First-principles data

Mg3Y3Au2Ag in P-62m
functional: hybrid DFT (HSE06)
volume: 23.1 Å³/atom

monoclinic Ga<sub>3</sub>In<sub>2</sub>As<sub>3</sub>Sb<sub>2</sub> (010) in Cm, 8.5 Å film
functional: r2SCAN+D3(BJ)-ATM
ionization energy: 4.94 eV

triclinic Cu<sub>13</sub>Au<sub>2</sub> in P-1, Li substitutional on Au (Li<sub>Au</sub>), 1 in 4
functional: DFT (LDA)
density of states within about 0.4 eV of the Fermi level: 0.286 states/eV per atom

orthorhombic Ga<sub>3</sub>Ba<sub>2</sub>Si in Fmmm, Ge substitutional on Si (Ge<sub>Si</sub>), 1 in 4
functional: hybrid DFT (HSE06)
density of states within about 0.4 eV of the Fermi level: 0.333 states/eV per atom

monoclinic AlLi<sub>5</sub>S<sub>4</sub> in P2<sub>1</sub>/m, Ge substitutional on Al (Ge<sub>Al</sub>), 1 in 4
functional: MS0
remark: doubtful: it includes the strain energy of another functional's geometry
substitution energy: 3.58 eV

rhombohedral Y<sub>3</sub>MgN (10-10) in R-3c, 7.9 Å film
functional: BEEF-vdW
work function: 3.05 eV

tetragonal Co<sub>2</sub>IrTa<sub>2</sub> in P4/mbm
functional: rSCAN
density of states within about 0.4 eV of the Fermi level: 0.825 states/eV per atom

rhombohedral CaSr<sub>8</sub>Ba<sub>6</sub> in R-3
functional: PET-OMAD-S (machine-learned potential)
remark: without LO-TO splitting
top optical phonon: 112 cm-1

hexagonal PdPtLa<sub>2</sub>P<sub>2</sub> in P-6m2, neutral vacant La site (Va<sub>La</sub>), 24-atom cell
functional: SG4
density of states within about 0.4 eV of the Fermi level: 0.371 states/eV per atom

Hf8Sn in I4/mmm, (100) surface, 18.9 Å film
functional: hybrid DFT (HSE06)
remark: doubtful: it includes the strain energy of another functional's geometry
surface energy: 2.13 J/m2

rhombohedral WZn<sub>2</sub>MnO<sub>6</sub> in R3, Bi substitutional on Mn (Bi<sub>Mn</sub>), 1 in 4
functional: vdW-DF
remark: not the ground state; doubtful: it includes the strain energy of another functional's geometry
substitution energy: 3.04 eV

cubic PbTe<sub>2</sub> (001) in Pa-3, 15.3 Å film
functional: WC
remark: doubtful: it includes the strain energy of another functional's geometry
surface energy: 0.22 J/m2

tetragonal NiRhP (100) in P4/nmm, 8.7 Å film
functional: DFT (LDA)
remark: doubtful: it includes the strain energy of another functional's geometry
surface energy: 2.17 J/m2

tetragonal PdY<sub>2</sub>Ca (110) in P4/mmm, 10.0 Å film
functional: TM
remark: doubtful: it includes the strain energy of another functional's geometry
surface energy: 0.93 J/m2

trigonal Bi<sub>2</sub>Sn<sub>6</sub>Pd in P31m, neutral vacant Sn site (Va<sub>Sn</sub>) (2-fold site), 27-atom cell
functional: hybrid DFT (HSE06)
density of states within about 0.4 eV of the Fermi level: 0.412 states/eV per atom

monoclinic TaGaSrO<sub>5</sub> (010) in C2/c, 9.2 Å film
functional: DFT-PBEsol
ionization energy: 5.73 eV

orthorhombic Al<sub>3</sub>Ga<sub>2</sub>As<sub>4</sub>Sb in Imm2
functional: r2SCAN-L
remark: doubtful: it includes the strain energy of another functional's geometry
energy of formation: -0.45 eV/atom

hexagonal Bi<sub>2</sub>PdCa<sub>6</sub> (10-10) in P-62m, 21.7 Å film
functional: DFT-PBEsol
density of states within about 0.2 eV of the Fermi level: 0.637 states/eV per atom

hexagonal GaAuSc in P-6m2, Cd substitutional on Ga (Cd<sub>Ga</sub>), 1 in 12
functional: PET-OMAD-S (machine-learned potential)
substitution energy: 1.14 eV

Cu2RhSe4 in P2/m, Br substituting for Se (next to 2 Cu and 2 Rh), 1 in 16
functional: DFT (r2SCAN)
density of states within about 0.4 eV of the Fermi level: 0.453 states/eV per atom

orthorhombic Si<sub>2</sub>GeSn in I2<sub>1</sub>2<sub>1</sub>2<sub>1</sub>, Pb substitutional on Si (Pb<sub>Si</sub>) (next to 2 Ge and 2 Si), 1 in 16
functional: r2SCAN+rVV10
substitution energy: 0.67 eV

trigonal dihafnium sulfide in P-3m1, W substitutional on Hf (W<sub>Hf</sub>), 1 in 18
functional: PET-OMat-S (machine-learned potential)
substitution energy: 2.31 eV

La2IrRh3Ga4 in P-4m2
functional: DFT-PBEsol
density of states within about 0.4 eV of the Fermi level: 0.501 states/eV per atom

InAlAsSb in Pmmn, (100) surface, 17.5 Å film
functional: DFT (r2SCAN)
calculated band gap: 0.00 eV